Computed values

Hf0.5Zr0.5O2 with the monoclinic P21/c structure and dual cation substitution by Y (6.25%) and W (3.12%), σ = 0, single SQS configuration, Zr15Hf14Y2WO64 by r2SCAN+rVV10 → volumetric mass density 7.818 g/cm^3, effective polar vibrational mode frequency 340 cm-1
Ag-substituted m-phase HfO2 (P21/c) with an Ag cation fraction of 6.25% and a compensating O-vacancy fraction of 4.69%, σ = 0, single SQS configuration, Hf30Ag2O61 by r2SCAN+rVV10 → volumetric mass density 9.872 g/cm^3, effective polar vibrational mode frequency 343 cm-1
nickel silicide NiSi (space group Pnma), randomly distributed Nb_Ni substitutional defects, 6.2 defects per 100 lattice sites, i.e. 12% of the Ni sublattice by PBEsol (remark: a cell changed shape, which a film might not allow; not fully relaxed) → crystallographic density Dx 6.07 g/cm^3, volume change relative to the perfect crystal with the same number of lattice sites (uncertainty at least 0.5 percentage points) 5.3 %
solid Cr(C11H14)(CO)3 (C11H14 has SMILES CC1Cc2ccccc2C1C), molecular crystal, space group P212121, 4 formula units per primitive cell by rev-vdW-DF2 → mass per unit volume 1.465 g/cm^3, smallest lattice constant 7.372 Å, second-largest lattice constant 9.849 Å, longest unit-cell edge 17.629 Å, lowest zone-center optical phonon frequency 22 cm-1
tetragonal (P42/nmc) ZrO2 with Ge on 3.12% of the cation sites and Ce on 3.12% of the cation sites, stress-free, one quasi-random Zr30GeCeO64 cell by r2SCAN+rVV10 → volumetric mass density 6.122 g/cm^3, effective polar vibrational mode frequency 228 cm-1
Y/F co-substituted polar orthorhombic Hf0.5Zr0.5O2, Y at 3.12% of the cation sublattice and F at 1.56% of the anion sublattice, σ = 0, single SQS configuration, Zr16Hf15YO63F by r2SCAN+rVV10 → volumetric mass density 8.087 g/cm^3, effective polar vibrational mode frequency 307 cm-1
solid Os(C10H14)(acac)2 (C10H14 has SMILES CC1=CCC2C=CCC1C2), hypothetical molecular crystal, P21/c, primitive cell containing 4 f.u., structure prototype: the Ru analog by rev-vdW-DF2 → mass per unit volume 1.878 g/cm^3, unit-cell length along the unique axis 14.889 Å
amorphous SnO2 by r2SCAN (remark: a learned potential made the glass; this method missed its lab check) → density 6.41 g/cm³
HfO2 with the monoclinic P21/c structure and dual cation substitution by Mg (3.12%) and Mo (3.12%), σ = 0, single SQS configuration, Hf30MgMoO64 by r2SCAN+rVV10 → volumetric mass density 9.898 g/cm^3, effective polar vibrational mode frequency 341 cm-1
solid Ce(C13H28N3)3 (C13H28N3 has SMILES CC(C)N=C([N-]C(C)C)N(C(C)C)C(C)C), molecular crystal, space group P21/c, Z = 4 in the primitive cell by rev-vdW-DF2 → mass per unit volume 1.196 g/cm^3, unit-cell length along the unique axis 19.617 Å
solid MoSn(tBu)2(C5H5)(Me)(CO)3, molecular crystal, space group C2/c, 4 formula units per primitive cell by rev-vdW-DF2 → mass per unit volume 1.704 g/cm^3, unit-cell length along the unique axis 8.496 Å
monoclinic (P21/c) HfO2 with Sr on 3.12% of the cation sites and W on 3.12% of the cation sites, stress-free, one quasi-random Hf30SrWO64 cell by r2SCAN+rVV10 → volumetric mass density 10.029 g/cm^3, effective polar vibrational mode frequency 337 cm-1